Simulation summary

Formula	Case	Theory	Remark	Result
monoclinic HfO2	Ti–Si complex (Ti_{Hf}–Si_{Hf}), charge +1, spin 1/2, about C1 symmetry, nucleus: Ti with 6 O at 1.81 to 2.28 Å, part of the defect, 3.16 Å from the atom with the most spin	r2SCAN on HSE06 geometries	a lower, rearranged state exists	Voronoi spin population of the atom 0.000 electrons
α-cristobalite SiO2(101) with 4.9 single silanols per nm²	band of the bend of OH bonded to Si (mixed with the Si-O stretch of OH bonded to Si; motion of the slab's own bonds; 2 modes per cell) at the reacting site after the step O-HfI3* + H → O-HfI2* + HI (earlier: HfI4 binds at O-H and loses I as HI), 1.6 nm² cell	r2SCAN+rVV10	not checked against measurements; the product may have lower forms	integrated IR absorption intensity per cell, polarised along the surface normal 56 km/mol